First-principles data

With B1WC, we obtain for BeZnSe₂ (beryllium zinc selenide) in Pna2₁, #33 (P = 1.5 GPa) a theoretical bandgap energy of 3.7 eV.
Calculations on ordered Ga₀.₇₅Al₀.₂₅P in P3m1, #156 (constrained to the Ga₃AlAs₄ lattice) with r2SCAN0 yield a theoretical bandgap energy of 2.8 eV.
With vdW-DF3-opt2, we obtain for RbSc₂Cl₇ (rubidium scandium chloride) in Cmmm, #65 a theoretical bandgap energy of 2.5 eV.
Calculations on Pb₄SnSe₃Te₂ in R3m, #160 with DFT-HSE06 (remark: doubtful: the cells may differ in a second way, such as a distortion that only some of them made, so their differences needn't come from the stated change) yield a theoretical bandgap energy of 0.7 eV.
With DFT-HSE06, we obtain for Ba₃Bi₂O₅Se in P4/mmm, #123 (constrained to the Ba₃In₂O₅Se lattice) a theoretical bandgap energy of 0.7 eV.
With HSEsol, we obtain for the Sr-Ag-Zn compound SrAgZn in Imm2, #44 a theoretical bandgap energy of 0.0 eV.
With DFT-HSE06, we obtain for the Mg-Ca compound Mg₃Ca in I4/mmm, #139 a theoretical bandgap energy of 0.0 eV.
Experiment gives GaN (P63mc) at ambient pressure a band gap of 3.44 eV (direct). Calculations on GaN in P42/mnm (at 4 GPa) with revTPSS yield a theoretical bandgap energy of 1.9 eV.
Calculations on ReNb₂S₂Se₄ in P3m1, #156 with DFT-HSE06 yield a theoretical bandgap energy of 0.0 eV.
Calculations on Li₂AlH₅ (lithium aluminum hydride) in P4/mmm, #123 with DFT-HSE06 yield a theoretical bandgap energy of 2.4 eV.
With DFT-HSE06, we obtain for Na2CuPS4 in I-4 (on the lattice of Ag2CuPS4) a theoretical bandgap energy of 3.7 eV.
Calculations on LuScB₄ (lutetium scandium boride) in Pmmm, #47 with DFT-HSE06 yield a theoretical bandgap energy of 0.0 eV.